crystal, symmetry, case, method, net spin magnetic moment per cell [μB], largest single-site spin moment (m_max) [μB]
wurtzite MgSe, P63mc, "Ir substituting for Mg, 6.25% Ir", AM05, 3.001, 1.694